We ran r2SCAN with HSE06 band edges on a N_O center in radium indium oxide Ra₂In₂O₅ [Ima2, orthorhombic] (site 4b at 0.25 0.65 0.34) and found that its ZPL energy for hole capture by the -1 charge state is 1.67 eV, its lattice reorganization energy λ (h⁺ capture, initial q = -1) is 0.67 eV, its average phonon energy ⟨ħω⟩ for hole trapping at a defect of charge -1 is 46 meV, its lower bound to the Huang-Rhys S factor for hole capture at a centre in charge state -1 is 14.6, its classical NMP hole-capture barrier (initial charge state -1) is 0.38 eV and its photoluminescence peak energy for radiative recombination of a valence-band hole with the defect in charge state -1 is 1.01 eV.
We ran r2SCAN with HSE06 band edges on Co on Si's site in diamond cubic Si [Fd-3m] and found that its ZPL energy for hole capture by the -1 charge state is 0.82 eV, its lattice reorganization energy λ (h⁺ capture, initial q = -1) is 0.30 eV, its average phonon energy ⟨ħω⟩ for hole trapping at a defect of charge -1 is 30 meV, its lower bound to the Huang-Rhys S factor for hole capture at a centre in charge state -1 is 10.0, its classical NMP hole-capture barrier (initial charge state -1) is 0.22 eV and its photoluminescence peak energy for radiative recombination of a valence-band hole with the defect in charge state -1 is 0.51 eV.
We ran r2SCAN+rVV10 with HSE06 band edges on a Eu_Tm center in thulium oxyiodide [P4/nmm, tetragonal] and found that its zero-phonon line for electron capture in charge state 0 is 2.32 eV, its reorganization energy for electron capture by the q = 0 defect is 0.44 eV, its avg. phonon energy (e⁻ capture at q = 0) is 54 meV, its lower bound on the electron–phonon coupling strength (Huang–Rhys S) for electron capture at defect charge 0 is 8.2, its classical barrier for electron capture by multiphonon emission at a center of charge 0 is 2.01 eV and its free-to-bound emission peak (radiative electron capture, initial q = 0) is 1.88 eV.
When a Ge_Cd center in BeCdGe₂P₄ [I-4, tetragonal] is calculated with r2SCAN with HSE06 band edges (remark: further charges may be stable), the ZPL energy for hole capture by the +1 charge state is 1.20 eV, the lattice reorganization energy λ (h⁺ capture, initial q = +1) is 0.25 eV, the average phonon energy ⟨ħω⟩ for hole trapping at a defect of charge +1 is 36 meV, the lower bound to the Huang-Rhys S factor for hole capture at a centre in charge state +1 is 7.0, the classical NMP hole-capture barrier (initial charge state +1) is 0.89 eV and the photoluminescence peak energy for radiative recombination of a valence-band hole with the defect in charge state +1 is 0.95 eV.